Formula & Space group & Method & Result & observed \\
\hline
gahnite (zinc aluminate) & - & Boltzmann equation in the hybrid HSE06 & fractional contribution of the wave-like channel to κ_ph at room temperature (BTE, HSE06 force constants) 3.33 %; κ_ph anisotropy ratio (max/min, 300 K, HSE06-BTE) 1.00; smallest eigenvalue of κ_lat (HSE06, phonon BTE, T = 300 K) 29.45 W m-1 K-1; average phonon linewidth as a percentage of frequency at room temperature from a BTE calculation at the HSE06 level 0.82 %; directionally averaged HSE06 κ_L at room temperature 29.5 W m-1 K-1 & thermal conductivity 27.3 W/(m K) (ceramic, 97.0% dense, xenon flash) \\
monoclinic YSc3O6 & P21/m, no. 11 & Boltzmann equation in the hybrid HSE06 & fractional contribution of the wave-like channel to κ_ph at room temperature (BTE, HSE06 force constants) 11.00 %; κ_lat anisotropy (most conductive over least conductive direction) at room temperature in HSE06 1.92; phonon thermal conductivity κ_ph at room temperature in the direction of poorest heat conduction, calculated with HSE06 4.56 W m-1 K-1; mean relative phonon linewidth at room temperature (HSE06) 1.9 %; orientationally averaged κ_ph at room temperature from the BTE with HSE06 force constants 6.34 W m-1 K-1 & - \\
orthorhombic Pb2PtO6 & Pnnm, no. 58 & Boltzmann equation in the hybrid HSE06 & fractional contribution of the wave-like channel to κ_ph at room temperature (BTE, HSE06 force constants) 1.50 %; κ_ph anisotropy ratio (max/min, 300 K, HSE06-BTE) 2.43; smallest eigenvalue of κ_lat (HSE06, phonon BTE, T = 300 K) 8.80 W m-1 K-1; average phonon linewidth as a percentage of frequency at room temperature from a BTE calculation at the HSE06 level 1.13 %; directionally averaged HSE06 κ_L at room temperature 14.6 W m-1 K-1 & - \\
orthorhombic CaLu2O4 & Pnma, no. 62 & Boltzmann equation in the hybrid HSE06 & fractional contribution of the wave-like channel to κ_ph at room temperature (BTE, HSE06 force constants) 19.00 %; κ_ph anisotropy ratio (max/min, 300 K, HSE06-BTE) 2.58; smallest eigenvalue of κ_lat (HSE06, phonon BTE, T = 300 K) 1.72 W m-1 K-1; average phonon linewidth as a percentage of frequency at room temperature from a BTE calculation at the HSE06 level 4.50 %; orientationally averaged κ_ph at room temperature from the BTE with HSE06 force constants 2.66 W m-1 K-1; directionally averaged HSE06 κ_L at room temperature with 20 nm grains 1.74 W m-1 K-1 & - \\
barylite-1O (BaBe2Si2O7) & - & Boltzmann equation in the hybrid HSE06 & fractional contribution of the wave-like channel to κ_ph at room temperature (BTE, HSE06 force constants) 7.58 %; κ_ph anisotropy ratio (max/min, 300 K, HSE06-BTE) 1.29; smallest eigenvalue of κ_lat (HSE06, phonon BTE, T = 300 K) 4.06 W m-1 K-1; mean relative phonon linewidth at room temperature (HSE06) 1.3 %; orientationally averaged κ_ph at room temperature from the BTE with HSE06 force constants 4.81 W m-1 K-1 & - \\
tetragonal AgIn3As2Te2 & P-4m2, no. 115 & Boltzmann equation in the hybrid HSE06 & fractional contribution of the wave-like channel to κ_ph at room temperature (BTE, HSE06 force constants) 2.42 %; average phonon linewidth as a percentage of frequency at room temperature from a BTE calculation at the HSE06 level 2.42 % & - \\
brunogeierite (iron(II) orthogermanate) & - & Boltzmann equation in the hybrid HSE06 & fractional contribution of the wave-like channel to κ_ph at room temperature (BTE, HSE06 force constants) 5.29 %; average phonon linewidth as a percentage of frequency at room temperature from a BTE calculation at the HSE06 level 1.87 % & - \\
orthorhombic Y2HfO5 & Pnma, no. 62 & Boltzmann equation in the hybrid HSE06 & fractional contribution of the wave-like channel to κ_ph at room temperature (BTE, HSE06 force constants) 9.03 %; κ_ph anisotropy ratio (max/min, 300 K, HSE06-BTE) 1.33; smallest eigenvalue of κ_lat (HSE06, phonon BTE, T = 300 K) 6.01 W m-1 K-1; average phonon linewidth as a percentage of frequency at room temperature from a BTE calculation at the HSE06 level 2.01 %; directionally averaged HSE06 κ_L at room temperature 6.99 W m-1 K-1 & - \\